Simulation summary

FePdCu2 (space group P4mm), -1% uniaxial strain along [100] by LDA → net moment 0.73 μB per atom
TaAgNiCu (space group I-4m2), on the lattice of TaRhNiCu by WC → net moment 0.00 μB per atom
PtCo2Cu3 (space group P-6m2) by HSE06 → net moment 0.64 μB per atom
Cs$_2$SrMnI$_4$Br$_2$ (space group I4/mmm) by HSEsol → net moment 0.50 μB per atom
KGdTe$_2$ (space group R$\bar{3}$m), uniaxial strain ε = +1.6% along [0001] by TASK → net moment 1.75 μB per atom
CrO (space group P4$_2$/mmc) by HSE06 (remark: not the ground state) → net moment 2.00 μB per atom
Rb$_2$MnGeS$_4$ (space group I$\bar{4}$2m) by HSE06 → net moment 0.00 μB per atom
Gd$_3$GaO (space group Pm$\bar{3}$m) by LDA+U (remark: not the ground state) → net moment 4.33 μB per atom
Fe$_4$PtNi (space group Cmmm) by LDA → net moment 1.73 μB per atom
CuNiO$_2$ (space group C2/m), +1% equibiaxial strain in (001), other strain components zero by r2SCAN+rVV10 (remark: doubtful) → net moment 0.25 μB per atom
Ti2CrMn2Fe (space group C2/m) by vdW-DF-cx (remark: doubtful) → net moment 0.42 μB per atom
MoCo$_5$ (space group Cmmm), using the MoPd$_5$ cell parameters by PBEsol (remark: doubtful) → net moment 1.02 μB per atom
Ca2Co3Au (space group R-3m), +2% biaxial strain in the (10-10) plane by PBEsol → net moment 0.61 μB per atom
CrAu$_2$Pd (space group P4/mmm) by LDA → net moment 1.03 μB per atom
TiAs (space group P$\bar{6}$m2), -2% (0001) biaxial strain by TPSS → net moment 0.39 μB per atom
CoMn (space group Pm$\bar{3}$m) by r2SCAN → net moment 2.02 μB per atom
FeRh3Al2 (space group P4/mmm), +1.5% uniaxial strain along [100] by PBEsol+SOC → net moment 0.69 μB per atom
CaFeOS (space group Cmc2$_1$) by r2SCAN0 → net moment 0.00 μB per atom
corundum-type V$_2$O$_3$ (space group R$\bar{3}$c), -2.4% (10$\bar{1}$0) biaxial strain by HSEsol → net moment 0.80 μB per atom
Mn$_2$Fe$_4$Al$_3$In$_3$ (space group I4/mmm) by mBEEF → net moment 1.40 μB per atom
ErHBr$_2$ (space group P6$_3$/mmc) by LDA (VWN) → net moment 0.73 μB per atom
ScMnAsO (space group P4/nmm) by HSE06 → net moment 1.18 μB per atom
TmBi$_2$O$_4$Br (space group P4/mmm), -1.5% (001) biaxial strain by HISS (remark: doubtful: the run may have ended in a false, metastable or unconverged electronic or spin state) → net moment 0.25 μB per atom
GdGa$_3$O$_6$ (space group R3), +2.4% axial strain along [0001] at fixed cross-section by r2SCAN → net moment 0.70 μB per atom